Simulation summary

Compound & Symmetry & Theory & Remark & Energy of mixing from Hg2GeTe4 and Zn2GeTe4 in the I-4 structure [meV/atom] \\
\hline
ZnHgGeTe4 & C2 & BLYP+D3 & doubtful: it includes the strain energy of another functional's geometry & 7.831 \\